First-principles data

- Ge1 K2 Mg3 P4 [No. 21]: DFT-LDA theoretical band gap 0.6 eV
- CoPt₈ intermetallic [No. 139]: r²SCAN+rVV10 magnetization M 0.4 μB per atom
- strontium tin sulfide SrSnS₃ [No. 167]: r²SCANh+SOC theoretical band gap 1.1 eV
- C1 Si2 Ti6 [No. 189]: r2SCAN meta-GGA enthalpy of formation -0.7 eV/atom
- Nb₄W intermetallic [No. 87], +0.75% biaxial strain in the (001) plane: r2SCAN meta-GGA lowest optical phonon frequency at Γ (imaginary shown as negative) 141.7 cm-1
- Au1 C2 S1 Ti4 [No. 187]: r2SCAN meta-GGA theoretical density 7.000 g/cm^3, nearest-neighbor distance averaged over all atoms 2.269 Å, cell length a 3.135 Å, unit cell dimension c 12.39 Å, ⟨d_NN⟩ (Ti site, 3-fold coordination) 2.139 Å
- Ba2Zn4AlGaPb2 [Amm2]: HSE06 hybrid DFT theoretical band gap 0.0 eV
- lanthanum copper oxide LaCuO₃ [No. 167], -1.5% biaxial strain in the (10-10) plane: PET-OMAD-S (machine-learned potential) energy difference ΔE with respect to the unstrained lattice 1.320 meV per atom, mean in-plane stress (negative in compression) -0.902 GPa